DFT results

Task: estimate the r²SCAN on PBEsol geometries result for the Ta vacancy at the ⟨100⟩ edge dislocation in Ta (elemental tantalum) (Im3̄m, no. 229) (Burgers vector ⟨100⟩, line along ⟨011⟩, glide plane (011), one defect per 9.3 Å of line) (remark: this method missed its lab check).
Answer: Eb to the dislocation, positive if attractive 2.67 eV

Task: estimate the RPBE on PBEsol geometries result for Ag-site Co impurity at the edge dislocation (b = 1/2⟨110⟩) in Ag (metallic silver) (Fm3̄m, no. 225) (Burgers vector 1/2⟨110⟩, line along ⟨112⟩, glide plane (111), one defect per 9.9 Å of line) (remark: the same calculation in r2SCAN missed its lab check).
Answer: Eb to the dislocation, positive if attractive 0.06 eV

Task: estimate the HSE06 on r²SCAN geometries result for As_Ga at the Ga core of the Lomer edge dislocation in GaAs (gallium monoarsenide) (F4̄3m, no. 216) (Burgers vector 1/2⟨110⟩, line along ⟨110⟩, glide plane (001), core structure: 5/7 ring, one defect per 16.0 Å of line) (remark: the same calculation in r2SCAN missed its lab check in Si; includes the potential of a charged line, which depends on the cell; the crystal between the cell's cores is strongly sheared).
Answer: binding energy to the dislocation (positive = attractive) at a Fermi level 0.28 eV above the VBM 2.18 eV and binding energy to the dislocation (positive = attractive) at a Fermi level 0.69 eV above the VBM 1.99 eV

Q: What does HSE06 on r²SCAN geometries give for Li_i at the 90° Ga-core Shockley partial in GaP (gallium monophosphide) (F4̄3m, no. 216) (Burgers vector 1/6⟨112⟩, line along ⟨110⟩, glide plane (111), core structure: glide set, with the double-period reconstruction, one defect per 15.4 Å of line) (remark: the same calculation in r2SCAN missed its lab check in Si; includes the potential of a charged line, which depends on the cell)?
A: The defect–dislocation binding energy for q = +1, positive for attraction is 0.68 eV.